## Cd4S3Te (P3m1)
DFT-HSE06 results
calculated E_g^dir: 0.785 eV

## Al8P2As3Sb3 (P3m1), +1.2% strain applied along the [0001] axis
DFT-r2SCAN results
average lateral strain: -0.224 %

## TaPtS4 (P2/m)
PBE+D3(BJ) results
average volume per atom: 19 Å3/atom

## VTi2MoSi8 (P4/mmm)
DFT (LDA) results
E_f: -0.5 eV per atom

## ordered Mg0.5Zn0.5O (R-3m), (0001)-plane biaxial strain: -4.5%, cell clamped out of plane
rev-vdW-DF2 results
elastic strain energy: 54.42 meV atom⁻¹
average of the two in-plane principal stresses (tension taken as positive): -21.54 GPa

## LaAgZnAs2 (P3m1)
DFT-PBE results
remark: without LO-TO splitting
highest optical phonon frequency at Γ: 182 cm-1

## PbCdSSe (P3m1)
PET-OMat-S (machine-learned potential) results
elastic tensor component C11: 45.93 GPa
elastic tensor component C12: 29.87 GPa
elastic tensor component C13: 33.25 GPa
elastic tensor component C33: 51.46 GPa
elastic tensor component C44: -2.63 GPa

## Bi2Sr2CaCu2O8 (Bi2212) (I4/mmm)
PBE+D3(BJ) results
E_f: -1.7 eV per atom

## WMoO6 (Pm)
rev-vdW-DF2 results
remark: doubtful
hole effective mass m_h* harmonically averaged over directions: 1.774 m_0

## SnGeBi4Te8, two-dimensional (2D) nanosheet, ε = +2% along the shortest lattice translation, zero transverse strain
DFT-HSE06 results
electron affinity: 4.3 eV

## Cd3Hg2S4Se (R3m)
DFT-PBE results
average volume per atom: 27 Å3/atom

## Zr2Fe4SnC (P4/mmm)
WC results
remark: doubtful
mean density of states in a window of roughly ±0.2 eV centred on E_F: 0.288 states/eV per atom

## NiMn (P4/mmm), -0.75% strain applied along the [001] axis
DFT-PBEsol results
highest spin moment of any atom: 2.689 Bohr magnetons
elastic strain energy: 0.336 meV atom⁻¹
applied uniaxial stress (σ > 0 for tension): -1.399 GPa

## Sc2Ge2Te5 (P-3m1)
DFT (LDA) results
average volume per atom: 27 Å3/atom

## ordered Zn0.5Cd0.5Te (P-4m2), at 4.5 GPa
DFT-PBEsol results
average volume per atom: 29 Å3/atom

## In2GaPAs2 (Immm), at 4 GPa
DFT-PBE results
mean density of states in a window of roughly ±0.2 eV centred on E_F: 0.503 states/eV per atom